{"compound": "bilayer of MoSiGeN4 (N-Ge-N-Mo-N-Si-N from the bottom) on MoSiGeN4 (N-Si-N-Mo-N-Ge-N from the bottom) in AbBcBbA CbBaBbC stacking", "system": "anion positions in capital letters, lowest atomic plane first", "method": "HSE06 on r2SCAN+rVV10 geometries", "remark": "not checked against measurements", "calculated band gap [eV]": 1.8}
{"compound": "planar-constrained hexagonal h-GaN with 4.17% of the cations replaced by Li and 8.33% by Ti", "system": "σ = 0, single SQS configuration, Ga42Ti4Li2N48", "method": "DFT (LDA)", "remark": "the same calculation in HSE06 missed its lab check", "calculated band gap (counting any defect levels) [eV]": 1.7}
{"compound": "Li-Nb codoped zincblende GaN with 4.17% and 4.17% of the cations replaced, respectively", "system": "σ = 0, single SQS configuration, Ga44Li2Nb2N48", "method": "DFT-r2SCAN", "remark": "the same calculation in HSE06 missed its lab check", "calculated band gap (counting any defect levels) [eV]": 0.9}
{"compound": "wurtzite GaN co-doped with Zn (8.33% of cation sites) and Hf (8.33% of cation sites)", "system": "(0001) epitaxial film, +2% biaxial strain, alloy modeled by one Ga40Zn4Hf4N48 SQS", "method": "HSE06 on r2SCAN+rVV10 geometries", "remark": "this method missed its lab check", "calculated band gap (counting any defect levels) [eV]": 2.7}